| Crystal | Symmetry | Theory | Remark | Result |
|---|---|---|---|---|
| Cr2NiAu | P4/mmm | DFT-LDA | - | E_MCA/V (easy axis positive) 1.270 MJ/m³; orbital moment of the most magnetic element 0.000 μ_B; polycrystalline Poisson's ratio ν (Hill average) 0.271; isotropic aggregate V_P 5.524 km/s; transverse elastic wave velocity in the polycrystal 3.096 km/s; Debye temperature from elastic constants 444.8 K |
| MnAgGa2 | P4/mmm | DFT (PBEsol) | - | E_MCA/V (easy axis positive) 0.731 MJ/m³; orbital moment of the most magnetic element 0.013 μ_B; polycrystalline Poisson's ratio ν (Hill average) 0.391 |
| ScMnRh2 | P4/mmm | DFT (PBEsol) | - | E_MCA/V (easy axis positive) -0.771 MJ/m³; orbital moment of the most magnetic element 0.020 μ_B; polycrystalline Poisson's ratio ν (Hill average) 0.303; isotropic aggregate V_P 5.687 km/s; transverse elastic wave velocity in the polycrystal 3.021 km/s; Debye temperature from elastic constants 410.2 K |
| MnCoGa | I4mm | DFT (PBEsol) | - | E_MCA/V (easy axis positive) 0.642 MJ/m³; orbital moment of the most magnetic element 0.016 μ_B; polycrystalline Poisson's ratio ν (Hill average) 0.331 |
| CoAu3 | I4/mmm | DFT-LDA | not the ground state | E_MCA/V (easy axis positive) 0.727 MJ/m³; orbital moment of the most magnetic element 0.072 μ_B; polycrystalline Poisson's ratio ν (Hill average) 0.420; isotropic aggregate V_P 3.671 km/s; transverse elastic wave velocity in the polycrystal 1.360 km/s; Debye temperature from elastic constants 185.9 K |
| CoNi2Ga | P4/mmm | DFT-LDA | - | E_MCA/V (easy axis positive) 0.900 MJ/m³; orbital moment of the most magnetic element 0.072 μ_B; polycrystalline Poisson's ratio ν (Hill average) 0.338 |
| CaFe2B2 | I4/mmm | DFT-LDA | - | E_MCA/V (easy axis positive) -0.005 MJ/m³; orbital moment of the most magnetic element 0.017 μ_B; polycrystalline Poisson's ratio ν (Hill average) 0.223; isotropic aggregate V_P 6.010 km/s; transverse elastic wave velocity in the polycrystal 3.587 km/s; Debye temperature from elastic constants 513.9 K |
| Fe2Pd3Ni3 | Pmmm | DFT-LDA | - | E_MCA/V (easy axis positive) 0.335 MJ/m³; orbital moment of the most magnetic element 0.063 μ_B; polycrystalline Poisson's ratio ν (Hill average) 0.314; isotropic aggregate V_P 5.866 km/s; transverse elastic wave velocity in the polycrystal 3.053 km/s; Debye temperature from elastic constants 444.5 K |